## In6AsSb5 (Amm2)
MACE-MPA-0 (machine-learned potential) results
remark: doubtful: it relaxed to a cell whose proportions differ from the given one's by over 8%
minimum optical phonon frequency ω_min at the Γ point (imaginary modes negative): 14.27 cm-1